| Compound | Space group | Method | Remark | Highest Γ-point phonon frequency [1/cm] |
|---|---|---|---|---|
| Cs4ZnAs2 | R-3m | DFT-PBEsol | without LO-TO splitting | 321 |